{"compound": "K2GeSe3", "space_group": "P-1", "method": "r2SCAN and r2SCAN+rVV10", "highest infrared-active longitudinal optical mode frequency [cm^-1]": 334}
{"compound": "NiSeO4", "space_group": "Cmcm, #63", "method": "r2SCAN+U and HSE06", "highest infrared-active longitudinal optical mode frequency [cm^-1]": 955}
{"compound": "laurionite-type Ba(OH)Cl", "method": "r²SCAN", "highest infrared-active longitudinal optical mode frequency [cm^-1]": 3708}
{"compound": "SrZrO3", "space_group": "Imma, #74", "method": "r²SCAN", "highest infrared-active longitudinal optical mode frequency [cm^-1]": 725}
{"compound": "MnGe(SO4)3", "space_group": "R3c", "method": "r2SCAN+U and HSE06", "highest infrared-active longitudinal optical mode frequency [cm^-1]": 1324}
{"compound": "TaV2O6", "space_group": "P1, #1", "method": "r2SCAN+U and HSE06", "highest infrared-active longitudinal optical mode frequency [cm^-1]": 918}
{"compound": "SrCa2SnSe4", "space_group": "P2/m, #10", "method": "r2SCAN and r2SCAN+rVV10", "highest infrared-active longitudinal optical mode frequency [cm^-1]": 251}
{"compound": "Ba2YWO6", "space_group": "C2/m, #12", "method": "r2SCAN+U and HSE06", "highest infrared-active longitudinal optical mode frequency [cm^-1]": 748}
{"compound": "BaLa2WO7", "space_group": "P21/c, #14", "method": "r²SCAN", "highest infrared-active longitudinal optical mode frequency [cm^-1]": 791}
{"compound": "FeCrO4F", "space_group": "C2/c, #15", "method": "r2SCAN+U and HSE06", "highest infrared-active longitudinal optical mode frequency [cm^-1]": 1036}
{"compound": "Li5SbO5", "space_group": "C2/m, #12", "method": "r²SCAN", "highest infrared-active longitudinal optical mode frequency [cm^-1]": 817}
{"compound": "full-Heusler Fe2NbAl", "space_group": "Fm-3m", "method": "r²SCAN", "highest infrared-active longitudinal optical mode frequency [cm^-1]": 383}